DFT-PBE predicts that Mo1 N2 Nb1 (space group P-6m2) (remark: without LO-TO splitting) has a top zone-centre optical mode of 556 cm-1.

SevenNet-0 (machine-learned potential) gives Al1 As1 Ga1 Sb1 (space group P3m1) (remark: without LO-TO splitting) a top zone-centre optical mode of 276 cm-1.

DFT (LDA) gives a sheet of BAs (remark: without LO-TO splitting) a top zone-centre optical mode of 850 cm-1.

SevenNet-l3i5 (machine-learned potential) gives Bi1 O6 Ru1 Ti2 (space group R3) (remark: without LO-TO splitting) a top zone-centre optical mode of 561 cm-1.

SevenNet-0 (machine-learned potential) predicts that Bi1 Cs1 H6 Mg1 (space group P3m1) (remark: without LO-TO splitting) has a top zone-centre optical mode of 1630 cm-1.

PBE+D3(BJ) predicts that dhcp Al (space group P63/mmc) (+3% biaxial strain in the (0001) plane) (remark: without LO-TO splitting) has a top zone-centre optical mode of 353 cm-1.

bond-order (force field) gives Cd2 Te3 Zn1 (space group I-4m2) (-3% uniaxial strain along [001], other dimensions held) (remark: without LO-TO splitting) a top zone-centre optical mode of 242 cm-1.

DFT-r2SCAN gives Lu1 Ni2 Si2 (space group I4/mmm) (-3% biaxial strain in the (001) plane) (remark: without LO-TO splitting) a top zone-centre optical mode of 428 cm-1.